## monoclinic Rb$_{3}$H$_{3}$P$_{2}$O$_{8}$ (C2/m, No. 12)
DFT-r2SCAN results
O 2p PDOS per atom integrated over occupied states: 5.1
occupied O 2p band center relative to the valence band maximum: -2.38 eV

## LaMnSi (P4/nmm)
DFT-r2SCAN results
La 5d PDOS per atom integrated over occupied states: 2.3
lanthanum 5d band centre (filled states only, Fermi level at zero): -1.92 eV
La 4f PDOS per atom integrated over occupied states: 0.2
lanthanum 4f band centre (filled states only, Fermi level at zero): -1.53 eV
Mn 3d PDOS per atom integrated over occupied states: 5.5
manganese 3d band centre (filled states only, Fermi level at zero): -3.19 eV

## monoclinic lutetium oxyhydroxide (P2$_{1}$/m, No. 11)
DFT-r2SCAN results
Lu 5d PDOS per atom integrated over occupied states: 1.2
occupied Lu 5d band center relative to the valence band maximum: -2.77 eV
Lu 4f PDOS per atom integrated over occupied states: 14
occupied Lu 4f band center relative to the valence band maximum: -1.73 eV
O 2p PDOS per atom integrated over occupied states: 5.0
occupied O 2p band center relative to the valence band maximum: -2.56 eV

## orthorhombic Ba$_{3}$ScCO$_{3}$F$_{7}$ (Cmcm, No. 63)
DFT-r2SCAN results
O 2p PDOS per atom integrated over occupied states: 4.8
occupied O 2p band center relative to the valence band maximum: -2.38 eV
F 2p PDOS per atom integrated over occupied states: 5.8
occupied F 2p band center relative to the valence band maximum: -2.65 eV

## tetragonal silver magnesium fluoride (Ag$_{3}$Mg$_{2}$F$_{7}$) (I4/mmm, No. 139)
DFT-r2SCAN results
Ag 4d PDOS per atom integrated over occupied states: 10
occupied Ag 4d band center relative to the valence band maximum: -0.67 eV
F 2p PDOS per atom integrated over occupied states: 5.8
occupied F 2p band center relative to the valence band maximum: -3.50 eV

## orthorhombic intermetallic Sc$_{3}$Co$_{2}$Ga$_{9}$ (Immm, No. 71)
DFT-r2SCAN results
Ga 4p PDOS per atom integrated over occupied states: 2.3
gallium 4p band centre (filled states only, Fermi level at zero): -3.98 eV

## Ti4NbAu3 (P4/mmm)
DFT-r2SCAN results
Ti 3d PDOS per atom integrated over occupied states: 2.9
titanium 3d band centre (filled states only, Fermi level at zero): -1.56 eV
Nb 4d PDOS per atom integrated over occupied states: 4.6
niobium 4d band centre (filled states only, Fermi level at zero): -1.53 eV
Au 5d PDOS per atom integrated over occupied states: 9.6
gold 5d band centre (filled states only, Fermi level at zero): -5.25 eV

## rhombohedral Cs$_{2}$UB$_{2}$O$_{6}$ (R$\bar{3}$m, No. 166)
r²SCAN+U results
B 2p PDOS per atom integrated over occupied states: 1.0
occupied B 2p band center relative to the valence band maximum: -5.94 eV
O 2p PDOS per atom integrated over occupied states: 4.9
occupied O 2p band center relative to the valence band maximum: -4.36 eV

## tetragonal intermetallic Sr$_{2}$AgAu$_{4}$Al$_{3}$ (P$\bar{4}$m2, No. 115)
DFT-r2SCAN results
Ag 4d PDOS per atom integrated over occupied states: 9.9
silver 4d band centre (filled states only, Fermi level at zero): -4.83 eV
Au 5d PDOS per atom integrated over occupied states: 9.7
gold 5d band centre (filled states only, Fermi level at zero): -5.18 eV
Al 3p PDOS per atom integrated over occupied states: 2.6
aluminum 3p band centre (filled states only, Fermi level at zero): -2.96 eV

## monoclinic titanium vanadium gold carbide (Ti$_{2}$V$_{4}$Au$_{3}$C$_{3}$) (C2/c, No. 15)
DFT-r2SCAN results
Ti 3d PDOS per atom integrated over occupied states: 2.8
titanium 3d band centre (filled states only, Fermi level at zero): -2.67 eV
V 3d PDOS per atom integrated over occupied states: 3.9
vanadium 3d band centre (filled states only, Fermi level at zero): -2.49 eV
Au 5d PDOS per atom integrated over occupied states: 9.6
gold 5d band centre (filled states only, Fermi level at zero): -4.95 eV

## rhombohedral cesium potassium neptunium oxide (Cs$_{2}$KNp$_{3}$O$_{12}$) (R$\bar{3}$m, No. 166)
DFT-r2SCAN results
Cs 5p PDOS per atom integrated over occupied states: 5.9
occupied Cs 5p band center relative to the valence band maximum: -6.52 eV
K 3p PDOS per atom integrated over occupied states: 6.0
occupied K 3p band center relative to the valence band maximum: -11.81 eV
Np 6d PDOS per atom integrated over occupied states: 1.7
occupied Np 6d band center relative to the valence band maximum: -3.48 eV

## VMoAs4 (Cm)
DFT-r2SCAN results
As 4p PDOS per atom integrated over occupied states: 3.4
arsenic 4p band centre (filled states only, Fermi level at zero): -4.05 eV

## orthorhombic intermetallic Sc$_{7}$Sn$_{3}$ (Immm, No. 71)
DFT-r2SCAN results
Sc 3d PDOS per atom integrated over occupied states: 1.9
scandium 3d band centre (filled states only, Fermi level at zero): -1.43 eV
Sn 5s PDOS per atom integrated over occupied states: 1.4
tin 5s band centre (filled states only, Fermi level at zero): -7.96 eV
Sn 5p PDOS per atom integrated over occupied states: 3.4
tin 5p band centre (filled states only, Fermi level at zero): -2.67 eV

## rhombohedral intermetallic Sc$_{4}$NiRh$_{2}$Zn (R$\bar{3}$m, No. 166)
DFT-r2SCAN results
Sc 3d PDOS per atom integrated over occupied states: 1.9
scandium 3d band centre (filled states only, Fermi level at zero): -2.25 eV
Ni 3d PDOS per atom integrated over occupied states: 8.9
nickel 3d band centre (filled states only, Fermi level at zero): -2.06 eV
Rh 4d PDOS per atom integrated over occupied states: 8.4
rhodium 4d band centre (filled states only, Fermi level at zero): -2.85 eV

## monoclinic calcium silver scandium sulfide (CaAgScS$_{3}$) (P2$_{1}$/m, No. 11)
DFT-r2SCAN results
Ag 4d PDOS per atom integrated over occupied states: 9.7
occupied Ag 4d band center relative to the valence band maximum: -4.44 eV
Sc 3d PDOS per atom integrated over occupied states: 1.6
S 3p PDOS per atom integrated over occupied states: 5.0
occupied S 3p band center relative to the valence band maximum: -2.89 eV

## orthorhombic intermetallic ZrTi$_{5}$Co$_{6}$ (Cmmm, No. 65)
DFT-r2SCAN results
Zr 4d PDOS per atom integrated over occupied states: 3.3
zirconium 4d band centre (filled states only, Fermi level at zero): -2.71 eV
Ti 3d PDOS per atom integrated over occupied states: 2.9
titanium 3d band centre (filled states only, Fermi level at zero): -2.29 eV
Co 3d PDOS per atom integrated over occupied states: 7.8
cobalt 3d band centre (filled states only, Fermi level at zero): -2.62 eV

## tetragonal lanthanum iridium silver antimonide (La$_{2}$Ir$_{3}$AgSb$_{4}$) (P$\bar{4}$m2, No. 115)
DFT-r2SCAN results
La 5d PDOS per atom integrated over occupied states: 2.2
lanthanum 5d band centre (filled states only, Fermi level at zero): -2.55 eV
La 4f PDOS per atom integrated over occupied states: 0.2
lanthanum 4f band centre (filled states only, Fermi level at zero): -1.62 eV
Ir 5d PDOS per atom integrated over occupied states: 8.2
iridium 5d band centre (filled states only, Fermi level at zero): -2.80 eV

## orthorhombic erbium vanadium oxide (ErVO$_{3}$) (Pnma, No. 62)
r²SCAN+U results
Er 5d PDOS per atom integrated over occupied states: 1.2
occupied Er 5d band center relative to the valence band maximum: -4.79 eV
V 3d PDOS per atom integrated over occupied states: 3.1
occupied V 3d band center relative to the valence band maximum: -2.50 eV
O 2p PDOS per atom integrated over occupied states: 5.0
occupied O 2p band center relative to the valence band maximum: -4.22 eV

## monoclinic palladium bismuth selenide (Pd$_{8}$Bi$_{2}$Se) (C2/m, No. 12)
DFT-r2SCAN results
Se 4p PDOS per atom integrated over occupied states: 4.2
selenium 4p band centre (filled states only, Fermi level at zero): -5.61 eV

## Sr6MgRu2O12 (C2/m)
DFT-r2SCAN results
Ru 4d PDOS per atom integrated over occupied states: 5.6
occupied Ru 4d band center relative to the valence band maximum: -4.29 eV
O 2p PDOS per atom integrated over occupied states: 5.2
occupied O 2p band center relative to the valence band maximum: -2.32 eV

## monoclinic lead bismuth iron oxide (Pb$_{2}$BiFeO$_{6}$) (C2/m, No. 12)
r²SCAN+U results
Bi 6p PDOS per atom integrated over occupied states: 1.1
occupied Bi 6p band center relative to the valence band maximum: -4.83 eV
Fe 3d PDOS per atom integrated over occupied states: 5.6
occupied Fe 3d band center relative to the valence band maximum: -5.86 eV
O 2p PDOS per atom integrated over occupied states: 5.0
occupied O 2p band center relative to the valence band maximum: -2.44 eV

## K3PrTm2Te6 (C2/m)
r²SCAN+rVV10 results
Te 5p PDOS per atom integrated over occupied states: 4.8
occupied Te 5p band center relative to the valence band maximum: -1.71 eV

## orthorhombic intermetallic BaMgAuGa$_{2}$ (Imm2, No. 44)
DFT-r2SCAN results
Ga 4p PDOS per atom integrated over occupied states: 2.8
gallium 4p band centre (filled states only, Fermi level at zero): -2.39 eV

## orthorhombic intermetallic FeRuIr (Imm2, No. 44)
DFT-r2SCAN results
Fe 3d PDOS per atom integrated over occupied states: 6.6
iron 3d band centre (filled states only, Fermi level at zero): -3.32 eV
Ru 4d PDOS per atom integrated over occupied states: 7.3
ruthenium 4d band centre (filled states only, Fermi level at zero): -3.21 eV
Ir 5d PDOS per atom integrated over occupied states: 7.9
iridium 5d band centre (filled states only, Fermi level at zero): -3.85 eV